PbCd3Se2S2 [Cm, monoclinic] by DFT-r2SCAN -> shear sound speed (polycrystalline) 1.402 km/s, ΘD (elastic) 154.7 K
ordered Cd0.8Zn0.2Se0.4S0.4Te0.2 [C2, monoclinic] by Stillinger-Weber (force field) -> shear sound speed (polycrystalline) 2.387 km/s, ΘD (elastic) 265.2 K
ordered Mo0.5W0.5Pt3Cu2 [I4/mmm, tetragonal] by SevenNet-0 (machine-learned potential) -> shear sound speed (polycrystalline) 1.830 km/s, ΘD (elastic) 252.8 K
Ir4Sb4TeS3 [R3] by MACE-MPA-0+D3(BJ) (machine-learned potential) -> shear sound speed (polycrystalline) 2.766 km/s, ΘD (elastic) 341.9 K
ordered PuAs0.75P0.25 [Pm-3m, cubic] by SevenNet-0 (machine-learned potential) -> shear sound speed (polycrystalline) 1.770 km/s, ΘD (elastic) 202.4 K
Zr3RuLiZn [I4/mmm, tetragonal] by DFT-r2SCAN -> shear sound speed (polycrystalline) 2.735 km/s, ΘD (elastic) 346.8 K
SrY3Au4Al4 [Pm, monoclinic] by MACE-MPA-0 (machine-learned potential) -> shear sound speed (polycrystalline) 1.944 km/s, ΘD (elastic) 231.9 K
Cu3ScIn2O6 [C2/m, monoclinic] by MACE-MPA-0 (machine-learned potential) -> shear sound speed (polycrystalline) 2.467 km/s, ΘD (elastic) 343.4 K
Sc2Mn2Fe3CoC2 [Fmmm, orthorhombic] by PET-OMat-S (machine-learned potential) -> shear sound speed (polycrystalline) 3.440 km/s, ΘD (elastic) 508.4 K
Ni7PtSn8 [P-3m1, trigonal] by PET-OMat-S (machine-learned potential) -> shear sound speed (polycrystalline) 1.989 km/s, ΘD (elastic) 254.7 K
Ag2Ga2GeO6 [C2/m] by DFT-PBEsol -> shear sound speed (polycrystalline) 2.435 km/s, ΘD (elastic) 350.2 K
CuAg4Au3Al [Cm, monoclinic] by EAM (force field) -> shear sound speed (polycrystalline) 1.698 km/s, ΘD (elastic) 224.9 K
Pt8CuAg [P4/m, tetragonal] by EAM (force field) -> shear sound speed (polycrystalline) 1.886 km/s, ΘD (elastic) 259.4 K
Ta2VNi6Zn3 [Cmmm, orthorhombic] by PET-OMat-S (machine-learned potential) -> shear sound speed (polycrystalline) 2.577 km/s, ΘD (elastic) 367.4 K
ordered Mg0.5Cd0.5HfTiO5 [Cm, monoclinic] by MACE-MPA-0 (machine-learned potential) -> shear sound speed (polycrystalline) 3.093 km/s, ΘD (elastic) 436.0 K
Ni6CuAgAl4 [I4/mmm, tetragonal] by PET-OMat-S (machine-learned potential) -> shear sound speed (polycrystalline) 2.426 km/s, ΘD (elastic) 353.4 K